Computed values

| Crystal | Symmetry | Case | experiment | Method | Remark | Result |
|---|---|---|---|---|---|---|
| cubic CdSe | No. 216 | under uniaxial strain of -0.8% in the [001] direction | unstrained CdSe (P63mc): hole mass = 0.6 m_e | LDA | - | reciprocal of the direction-averaged inverse hole effective mass 0.132 mₑ; strain-induced change in total energy 0.144 meV/atom; longitudinal stress in uniaxial tension (+) or compression (−) -0.205 GPa |
| antiperovskite Ca₃NSb | - | at the lattice parameters of Ca₃NBi | - | PBE | - | reciprocal of the direction-averaged inverse hole effective mass 0.171 mₑ |
| sulvanite Cu3NbSe4 | P-43m | - | - | WC | - | reciprocal of the direction-averaged inverse hole effective mass 0.579 mₑ |
| InNaO₂ | No. 166 | +1% [0001] uniaxial strain, lateral dimensions fixed | - | PBEsol | doubtful | reciprocal of the direction-averaged inverse hole effective mass 1.440 mₑ |
| rocksalt BaS | No. 225 | +2% isotropic strain within the (001) plane | - | PBE+D3(BJ) | - | reciprocal of the direction-averaged inverse hole effective mass 0.569 mₑ; strain-induced change in total energy 7.983 meV/atom; mean in-plane stress (negative in compression) 1.989 GPa |
| cubic perovskite CsCdF3 | Pm-3m | -1% biaxial strain in the (001) plane | - | rSCAN | doubtful | reciprocal of the direction-averaged inverse hole effective mass 1.004 mₑ |
| wurtzite BN | - | -0.8% isotropic strain within the (112̄0) plane | - | GFN1-xTB (tight binding) | - | reciprocal of the direction-averaged inverse hole effective mass 0.982 mₑ; strain-induced change in total energy 2.436 meV/atom; mean in-plane stress (negative in compression) -8.369 GPa |
| InBPSb | R3m | - | - | TPSS | - | reciprocal of the direction-averaged inverse hole effective mass 0.159 mₑ |
| B₂AsSb | No. 160 | under uniaxial strain of +0.75% in the [0001] direction | - | RPBE | - | reciprocal of the direction-averaged inverse hole effective mass 0.218 mₑ; strain-induced change in total energy 0.713 meV/atom; longitudinal stress in uniaxial tension (+) or compression (−) 1.874 GPa |
| AuScO₂ | No. 194 | at the lattice parameters of ScAgO₂ | - | AM05 | - | reciprocal of the direction-averaged inverse hole effective mass 0.684 mₑ |
| ordered NaBr₀.₂₅Cl₀.₇₅ | No. 221 | - | - | rSCAN | - | reciprocal of the direction-averaged inverse hole effective mass 1.231 mₑ; energy relative to the composition-weighted average of NaCl and NaBr in their Fm3̄m forms 10.19 meV/atom |
| HfSiC₂ | No. 160 | under uniaxial strain of +2% in the [0001] direction | - | r2SCAN | doubtful | reciprocal of the direction-averaged inverse hole effective mass 1.131 mₑ |
| B4 MgSe | - | -2% isotropic strain within the (0001) plane | - | GLLB-SC | - | reciprocal of the direction-averaged inverse hole effective mass 0.719 mₑ |
| Al2PSb | P-4m2 | +1.5% uniaxial strain along [001], other dimensions held | - | LAK | - | reciprocal of the direction-averaged inverse hole effective mass 0.262 mₑ; strain-induced change in total energy 1.927 meV/atom; longitudinal stress in uniaxial tension (+) or compression (−) 1.622 GPa |
| ordered Ge₀.₅Si₀.₅C | No. 115 | under uniaxial strain of +1% in the [001] direction | - | PBEsol | - | reciprocal of the direction-averaged inverse hole effective mass 0.407 mₑ; GH 166.5 GPa; Young's modulus (Voigt–Reuss–Hill average) 390.9 GPa; single-crystal elastic constant C11 459.6 GPa; single-crystal elastic constant C12 23.02 GPa |
| antifluorite Li2Se | Fm-3m | +1.6% uniaxial strain along [001], other dimensions held | - | PBEsol | - | reciprocal of the direction-averaged inverse hole effective mass 0.563 mₑ; strain-induced change in total energy 0.916 meV/atom; longitudinal stress in uniaxial tension (+) or compression (−) 1.073 GPa |
| half-Heusler CoTiAs | - | - | - | PBEsol | doubtful | reciprocal of the direction-averaged inverse hole effective mass 1.349 mₑ |
| Al₂GaBN₄ | No. 121 | +0.8% isotropic strain within the (100) plane | - | revTPSS | - | reciprocal of the direction-averaged inverse hole effective mass 0.561 mₑ; strain-induced change in total energy 1.207 meV/atom; mean in-plane stress (negative in compression) 2.746 GPa |
| ZnSiN₂ | No. 166 | -1.6% isotropic strain within the (0001) plane | - | PBE | - | reciprocal of the direction-averaged inverse hole effective mass 0.669 mₑ; strain-induced change in total energy 8.957 meV/atom; mean in-plane stress (negative in compression) -10.29 GPa |
| ordered Mg₀.₅Zn₀.₅O | No. 115 | +1.6% isotropic strain within the (100) plane | - | LDA | - | reciprocal of the direction-averaged inverse hole effective mass 0.788 mₑ |
| anatase TiO₂ | No. 141 | - | hole mass = 0.8 m_e (anatase) | r2SCAN | - | reciprocal of the direction-averaged inverse hole effective mass 1.458 mₑ |
| NaAsCO | No. 160 | - | - | PBEsol | - | reciprocal of the direction-averaged inverse hole effective mass 1.433 mₑ |
| α-CoNaO₂ | - | (0001) in-plane biaxial strain of +1%, no out-of-plane cell relaxation | - | LDA (VWN) | doubtful | reciprocal of the direction-averaged inverse hole effective mass 3.659 mₑ |
| AlBPSb | P3m1 | at 9 GPa | - | r2SCAN | - | reciprocal of the direction-averaged inverse hole effective mass 0.297 mₑ |
| ordered Ge₀.₂₅Si₀.₇₅ | No. 156 | - | - | AM05 | - | reciprocal of the direction-averaged inverse hole effective mass 0.203 mₑ |
| 3C-SiC | - | +2.4% [110] uniaxial strain, lateral dimensions fixed | unstrained SiC (3C, F-43m): hole mass = 0.45 m_e | GFN1-xTB (tight binding) | - | reciprocal of the direction-averaged inverse hole effective mass 0.730 mₑ; strain-induced change in total energy 8.071 meV/atom; longitudinal stress in uniaxial tension (+) or compression (−) 9.379 GPa |
| ordered In₀.₅Al₀.₅N | No. 156 | - | - | r2SCAN | - | reciprocal of the direction-averaged inverse hole effective mass 0.493 mₑ |
| Zn₂CaAs₂ | No. 164 | - | - | LDA | - | reciprocal of the direction-averaged inverse hole effective mass 0.143 mₑ |
| wurtzite AlN | - | (0001) in-plane biaxial strain of +2%, no out-of-plane cell relaxation | - | LDA | - | reciprocal of the direction-averaged inverse hole effective mass 0.654 mₑ; strain-induced change in total energy 12.76 meV/atom; mean in-plane stress (negative in compression) 9.661 GPa |
| PtS | P42/mmc | -2.25% uniaxial strain along [001], other dimensions held | - | revTPSS | doubtful | reciprocal of the direction-averaged inverse hole effective mass 0.329 mₑ |
| zincblende AlAs | No. 216 | (111) in-plane biaxial strain of +1.6%, no out-of-plane cell relaxation | - | PBE | - | reciprocal of the direction-averaged inverse hole effective mass 0.224 mₑ |
| AlInO₃ | No. 160 | - | - | PBE | doubtful | reciprocal of the direction-averaged inverse hole effective mass 1.530 mₑ |